CCCCC adsorption on Ru/Si-terminated CsCl-type RuSi(110); rev-vdW-DF2; d(C_ads–Si_surf), shortest 1.81 Å; d(C_ads–Ru_surf), shortest 2.14 Å; maximum C–C bond distance in the adsorbate 1.33 Å
CCHCHCCHC* on Si-terminated C54-TiSi2(111); rev-vdW-DF2 (remark: the surface itself rearranges); d(C_ads–Si_surf), shortest 1.88 Å; d(C_ads–Ti_surf), shortest 2.28 Å; maximum C–C bond distance in the adsorbate 1.46 Å; maximum C–H bond distance in the adsorbate 1.10 Å
HCHO surface species on NiSi(010) with Ni and Si in the outermost layer (axis lengths b < a < c); rev-vdW-DF2; d(C_ads–Si_surf), shortest 1.95 Å; d(O_ads–Si_surf), shortest 1.68 Å; d_C–H of the adsorbed species 1.10 Å; d_C–O of the adsorbed species 1.44 Å
CH3C on Si-terminated tetragonal MoSi2(112); rev-vdW-DF2; d(C_ads–Si_surf), shortest 1.83 Å; d(C_ads–Mo_surf), shortest 2.33 Å; C-C bond length of the adsorbed species 1.52 Å; d_C–H of the adsorbed species 1.10 Å
adsorbed cyclo[CH(SiCl3)CHCHCHCH] on the Si-terminated NbSi2(10-12) surface; rev-vdW-DF2; d(C_ads–Si_surf), shortest 1.93 Å; d(C_ads–Nb_surf), shortest 2.56 Å; d_Cl–Si of the adsorbed species 2.05 Å; d_Si–C of the adsorbed species 1.87 Å; maximum C–C bond distance in the adsorbate 1.56 Å
adsorbed CH on the Si-terminated (111) surface of CoSi2 at a preadsorbed Si coverage of 13.5 atoms nm⁻², simulation cell of 1.12 nm² in the surface plane; rev-vdW-DF2; d(C_ads–Si_surf), shortest 1.92 Å; d_C–H of the adsorbed species 1.10 Å
EtCpH adsorbed on Si-terminated NiSi2(111), EtCpH: 1-ethylcyclopentadiene; rev-vdW-DF2; d(C_ads–Si_surf), shortest 2.01 Å; maximum C–C bond distance in the adsorbate 1.55 Å
C* on Si-terminated HfSi(210) (lattice constants b < c < a); rev-vdW-DF2 (remark: the surface itself rearranges); d(C_ads–Si_surf), shortest 1.83 Å; d(C_ads–Hf_surf), shortest 2.08 Å
EtCpH adsorbed on Si-terminated IrSi(011) (axes b < a < c), EtCpH: 1-ethylcyclopentadiene; rev-vdW-DF2; d(C_ads–Si_surf), shortest 1.91 Å; d(C_ads–Ir_surf), shortest 2.34 Å; maximum C–C bond distance in the adsorbate 1.56 Å
CH3NCH2CHN(CH2)CH3 adsorbed on Co/Si-terminated CoSi(100); rev-vdW-DF2; d(C_ads–Si_surf), shortest 1.95 Å; d(N_ads–Co_surf), shortest 2.01 Å; d(C_ads–Co_surf), shortest 1.98 Å; d(N_ads–Si_surf), shortest 1.84 Å; maximum C–N bond distance in the adsorbate 1.50 Å; C-C bond length of the adsorbed species 1.52 Å
CH3C(ads) on TaSi2(10-12) with Si termination; rev-vdW-DF2; d(C_ads–Si_surf), shortest 1.85 Å; d(C_ads–Ta_surf), shortest 2.27 Å; C-C bond length of the adsorbed species 1.53 Å; d_C–H of the adsorbed species 1.10 Å
CH3 on a Si(100)-(2×1) slab whose dimer atoms each carry one H, adsorbed as the whole molecule, 0.85 per square nanometre; r2SCAN+rVV10 (remark: at best metastable, as a reacted form is lower in r2SCAN+rVV10; a bond of the surface opens); length of the shortest adsorbate-to-surface C-Si bond 1.88 Å; largest adsorption-induced change in C-H bond length 0.014 Å
C2 on Si-terminated tetragonal WSi2(112); rev-vdW-DF2; d(C_ads–Si_surf), shortest 1.80 Å; d(C_ads–W_surf), shortest 2.14 Å; C-C bond length of the adsorbed species 1.39 Å